Calculated properties

When cubic BiRhTe (P2₁3) (pressure: 3 GPa) is calculated with TASK (remark: doubtful: the gap is so narrow that the bands may be inverted), the directionally averaged hole effective mass (harmonic mean) is 0.234 m_e. We ran DFT-PBEsol on Cd5BeSSe5 (P3m1) and found that its directionally averaged hole effective mass (harmonic mean) is 0.228 m_e and its median optical transition energy E_med is 4.788 eV.